Compound  Symmetry  System  observed  Theory  Remark  Result
Ta$_{3}$NbC$_{4}$  Pm$\bar{3}$m  +2.4% biaxial strain in the (001) plane  -  r2SCAN meta-GGA  -  N(E$_{F}$) 0.332 states/eV per atom
Cu  Fm-3m  -  -  DFT (PBE)  -  N(E$_{F}$) 0.295 states/eV per atom; avg. Fermi velocity v$_{F}$ 11.27 10⁵ m/s
Hg$_{2}$Ga  P$\bar{6}$2m  -  -  DFT (PBE)  -  N(E$_{F}$) 0.369 states/eV per atom
L10 NiFe  -  -  Fe0.5Ni0.5 (alloy, Fm-3m): ordered moment 2.6 μB (for Fe, neutron diffraction and magnetometry)  DFT (PBE)  -  N(E$_{F}$) 0.620 states/eV per atom; avg. Fermi velocity v$_{F}$ 4.759 10⁵ m/s; near-E$_{F}$ spin polarization -28.86 %; largest atomic spin magnetic moment 2.564 μ_B
CdAuSb  P4/nmm  at 2 GPa  -  vdW-DF-cx  -  N(E$_{F}$) 0.257 states/eV per atom
body-centered cubic Ti  -  -  -  PBEsol+SOC  -  N(E$_{F}$) 2.066 states/eV per atom; avg. Fermi velocity v$_{F}$ 3.148 10⁵ m/s
NiAg  P$\bar{6}$m2  -  -  r2SCAN meta-GGA  -  N(E$_{F}$) 0.892 states/eV per atom; avg. Fermi velocity v$_{F}$ 3.435 10⁵ m/s
ZrTi$_{2}$N$_{3}$  Immm  -  -  DFT (PBE)  -  N(E$_{F}$) 0.431 states/eV per atom
In$_{3}$Sn  C2/m  -  -  r2SCAN meta-GGA  doubtful  N(E$_{F}$) 0.423 states/eV per atom
PtPdZn$_{2}$  Pmmm  +2% biaxial strain in the (001) plane  -  r2SCAN meta-GGA  -  N(E$_{F}$) 0.194 states/eV per atom; avg. Fermi velocity v$_{F}$ 11.47 10⁵ m/s
karelianite (V$_{2}$O$_{3}$)  -  at 15 GPa  V2O3 (R-3c) at ambient pressure: ordered moment 1.2 μB (for V)  rSCAN  -  N(E$_{F}$) 0.195 states/eV per atom; near-E$_{F}$ spin polarization 18.85 %; largest atomic spin magnetic moment 1.108 μ_B
WReO6  P4/mmm  -  -  vdW-DF-cx  -  N(E$_{F}$) 0.164 states/eV per atom
LiAg$_{3}$  P6$_{3}$/mmc  +3% biaxial strain in the (0001) plane  -  PBE+D3(BJ)-ATM  -  N(E$_{F}$) 0.296 states/eV per atom; E$_{strain}$ 10.91 meV atom⁻¹; average in-plane stress (σ$_{xx}$ + σ$_{yy}$)/2 (tensile > 0) 3.492 GPa
VMoSe$_{3}$S  P3m1  at 2 GPa  -  PBE+D3(BJ)  -  N(E$_{F}$) 0.265 states/eV per atom; near-E$_{F}$ spin polarization -24.73 %; largest atomic spin magnetic moment 0.707 μ_B
LaCo$_{2}$B$_{2}$  I4/mmm  -  -  DFT-LDA  -  N(E$_{F}$) 0.448 states/eV per atom
NiPdSi$_{2}$  P2$_{1}$  at 12 GPa  -  r²SCAN+rVV10+SOC  -  N(E$_{F}$) 0.220 states/eV per atom
Hf$_{5}$CN$_{4}$  I4/m  on the lattice of Ti5CN4  -  DFT (PBEsol)  -  N(E$_{F}$) 0.193 states/eV per atom
GaAs  P63/mmc  at 8 GPa  -  DFT (PBE)  -  N(E$_{F}$) 0.383 states/eV per atom
Ge$_{2}$ScGaTe$_{5}$  P3m1  at 3 GPa  -  rVV10  -  N(E$_{F}$) 0.413 states/eV per atom
TiNi  P4/nmm  -  -  DFT (PBEsol)  -  N(E$_{F}$) 1.148 states/eV per atom; avg. Fermi velocity v$_{F}$ 2.061 10⁵ m/s
ZnCdO$_{2}$  P4/mmm  -  -  DFT (PBEsol)  -  N(E$_{F}$) 0.054 states/eV per atom
SbO2  Fm-3m  -  -  SCAN  -  N(E$_{F}$) 0.453 states/eV per atom; avg. Fermi velocity v$_{F}$ 4.059 10⁵ m/s
fcc Hf  -  -  -  AM05  -  N(E$_{F}$) 1.411 states/eV per atom; avg. Fermi velocity v$_{F}$ 4.821 10⁵ m/s
W$_{3}$Ru$_{3}$AlSi$_{2}$  P$\bar{6}$2m  -  -  LAK  -  N(E$_{F}$) 0.648 states/eV per atom